Computed values

## Al2C2Ti3W [P3m1, no. 156]
AM05 results
electronic density of states near the Fermi level (within about 0.4 eV): 0.389 states/eV per atom